According to r²SCAN+rVV10, RbPu2Cl5 (I4/mcm, no. 140) has a site-projected magnetic moment of Pu of 5.37 μ_B. According to r²SCAN+rVV10, AgBr5 (P21/m, no. 11) has an effective mass of electrons of 1.70 m_0. According to r²SCAN+rVV10, Na2CeGeSe4 (P2/m, no. 10) has an E_f of -1.27 eV atom⁻¹. According to r2SCAN meta-GGA, Sc2PtAu6 (C2/m) has a (ρλ)_max (worst transport axis) of 19.2 ×10⁻¹⁶ Ω m². At the r2SCAN meta-GGA level, Th3Pt4 (R-3, no. 148) shows a plasma frequency of 2.76 eV, an RMS Fermi velocity of 3.34 ×10⁵ m/s, a ρ0λ product of 23.4 ×10⁻¹⁶ Ω m², a minimum plasma frequency of 2.31 eV, a largest intraband plasma frequency of 3.50 eV and a figure of merit ρλ along the optimal transport axis of 15.8 ×10⁻¹⁶ Ω m². At the r2SCAN meta-GGA level, the 119Sn Mössbauer parameters of Sn4SbAs5 (I4/mmm, no. 139) shows an average isomer shift relative to CaSnO3 or SnO2 of 2.56 mm/s. At the r2SCAN meta-GGA level, Ti2Ta2Mo3 (C2/m, no. 12) shows a 3d orbital population per Ti atom (occupied states) of 2.8, an occupied Ti 3d band center relative to the Fermi level of -1.43 eV, a 5d orbital population per Ta atom (occupied states) of 4.0, an occupied Ta 5d band center relative to the Fermi level of -2.02 eV, a 4d orbital population per Mo atom (occupied states) of 5.4 and an occupied Mo 4d band center relative to the Fermi level of -2.01 eV. At the r2SCAN meta-GGA level, TaCo4Al3 (I4/mmm, no. 139) shows a net magnetic moment μ of 0.28 μB per atom. At the r2SCAN meta-GGA level, PdIn2Ga3 (P63/mmc) shows a mean Bader basin volume V_Bader of Pd of 20.2 Å3, a mean Bader basin volume V_Bader of In of 21.3 Å3 and a mean Bader basin volume V_Bader of Ga of 17.0 Å3. According to r2SCAN meta-GGA, Nb12P7 (P-6) has a mean Bader basin volume V_Bader of Nb of 14.5 Å3 and a mean Bader basin volume V_Bader of P of 17.7 Å3. At the r2SCAN meta-GGA level, AuZnIn4 (P4/mmm, no. 123) shows a plasma frequency of 7.09 eV, an RMS Fermi velocity of 11.5 ×10⁵ m/s, a ρ0λ product of 11.8 ×10⁻¹⁶ Ω m², a minimum plasma frequency of 7.02 eV, a largest intraband plasma frequency of 7.13 eV and a figure of merit ρλ along the optimal transport axis of 11.5 ×10⁻¹⁶ Ω m². At the r²SCAN+U level, Mn2ZrNbO8 (Cmmm, no. 65) shows a Zr quadrupolar coupling constant CQ (absolute value) of 22.3 MHz, a Zr NQR frequency ν_NQR (highest line) of 6.08 MHz, a Vzz(Nb) of 7.34 ×10²¹ V/m², an EFG asymmetry parameter η at the Nb site of 0.55, a Nb quadrupolar coupling constant CQ (absolute value) of 56.8 MHz and a Nb NQR frequency ν_NQR (highest line) of 9.23 MHz. According to r²SCAN+rVV10 shifted to the HSE06 gap, AlSe (C2/m) has a refractive index n for 589 nm light polarised almost normal to the a–b plane of 2.47, an index of refraction along b at a wavelength of 589 nm of 2.59 and a refractive index at 589 nm for light polarized at 3° to a of 2.62. At the r2SCAN meta-GGA level, CaHfZn2 (P4/mmm) shows an interband imaginary permittivity ε″ at 3 eV of 11 and an interband imaginary permittivity ε″ at 5 eV of 5.6. According to r2SCAN meta-GGA, NiRh12Ir3 (P4/mmm, no. 123) has a mean Bader basin volume V_Bader of Ni of 10.5 Å3, a mean Bader basin volume V_Bader of Rh of 13.5 Å3 and a mean Bader basin volume V_Bader of Ir of 15.2 Å3. According to r2SCAN meta-GGA, Ca6Pd5In (Immm, no. 71) has a width of the hyperbolic region of 0.00 eV and a mean imaginary part of the interband dielectric function from 800 to 2500 nm of 37.